DFT results

At the HSE06 level, a (010)-oriented alpha-diniobium carbide surface in Pnma (d_slab = 9.2 Å) shows an average DOS within approximately ±0.2 eV of the Fermi level of 0.362 states/eV per atom.